Simulation summary

crystal	symmetry	case	method	result
monoclinic Ni₃Sn₄	C2/m	(001) surface, terminated by Ni over Sn	DFT-r2SCAN	outward relaxation of surface Ni atoms relative to the slab center -0.25 Å
trigonal Ca₂MgO₃	P-3m1	(21-32) surface, terminated by Ca₂MgO₃ over Ca₂MgO₃, from the bulk band edges	DFT-r2SCAN	CBM depth below vacuum -0.07 eV